[r²SCANh] palmierite-type Sr3V2O8: calculated direct gap Eg^dir = 5.23 eV, crystal density = 4.50 g cm⁻³; vs expt.: optical gap = 3.85 eV (rhombohedral, fundamental absorption boundary, optical absorption)
[DFT (r2SCAN)] CaNbO3 [Pnma]: magnetic moment = 0.00 Bohr magnetons per atom
[DFT (LDA)] Ce3Si2B12 [Cmmm], compare: elements: DFT-LDA atomic volume = 11.10 Å³/atom, LDA formation energy = -0.524 eV/atom, largest magnetic moment on any atom from DFT-LDA = 0.00 μ_B
[r²SCAN+U] Bi2MnFeO6 [Pc]: E_form = -1.59 eV/atom
[r²SCAN+U] orthorhombic AgCrF4 [Fdd2]: crystal density = 5.09 g cm⁻³
[DFT (r2SCAN)] hexagonal LiLaGe [P-62m]: cell volume per atom = 23.9 Å³/atom
[DFT (r2SCAN)] orthorhombic Ba2PoO4 [Cmce]: cell volume per atom = 18.8 Å³/atom
[DFT (r2SCAN)] tetragonal HfNi2Si3 [I4/mmm]: compression modulus = 178 GPa
[DFT (PBE)] trigonal V3B2S2 [P-3m1]: E_form = -0.82 eV/atom
[DFT (PBE)] Gd3Mg4Ag2 [P-6]: compression modulus = 46 GPa
[DFT (r2SCAN)] hexagonal Mn3Cu3As2P [P-62m]: crystal density = 6.78 g cm⁻³, signed distance to the hull of all other phases (positive above) = 51 meV per atom, cohesive energy per atom = 3.66 eV/atom, N(EF) = 0.15 per eV per atom
[DFT (r2SCAN)] cubic ThTaN3 [Pm-3m]: crystal density = 11.42 g cm⁻³, cohesive energy per atom = 7.14 eV/atom
[r²SCAN+U] monoclinic K2Cr5O10 [C2/m]: cell volume per atom = 11.3 Å³/atom
[r²SCAN+U] monoclinic Ni3F8 [P2]: E_form = -1.93 eV/atom
[DFT (r2SCAN)] spinel Sn3N4 [Fd-3m]: E_form = 0.08 eV/atom
[DFT (r2SCAN)] hexagonal Cs2AgCrCl6: E_form = -1.72 eV/atom